Si(100)-(2×1):H with one H on each dimer atom, etch step (*Ge)(*Si)(*SiH)SiH + H2O2(g) → (*Ge)(*Si)SiH(OH) + *SiH(OH) (H2O2 breaking the Si-Si dimer bond; Ge in place of one of the site's Si neighbours), surface area of 1.18 nm² per cell; rev-vdW-DF2//r2SCAN+rVV10 (remark: not checked against measurements); adsorption energy E_ads prior to reaction, with negative values for exothermic adsorption: -0.21 eV; reaction energy referenced to the separated reactants: -5.00 eV